AgCuS in Cmcm, +1.2% uniaxial strain along [100]
functional: r²SCAN
energy relative to the unstrained structure: 0.564 meV per atom
applied uniaxial stress (σ > 0 for tension): 0.855 GPa